LaCuGe2 in Cmcm, (001) surface, 6.3 Å film / DFT-PBEsol / work function 4.10 eV
body-centered cubic vanadium, (0001) face, slab thickness = 10.6 Å / DFT-r2SCAN / work function 3.91 eV [observed: V (Im-3m): work function = 4.12 eV (thermionic)]
LaScNi2Si2 in P-3m1, (11-20) face, slab thickness = 4.1 Å / HISS / work function 3.39 eV
La2NBi in P4/nmm, (100) face, slab thickness = 11.9 Å / BLYP / work function 2.13 eV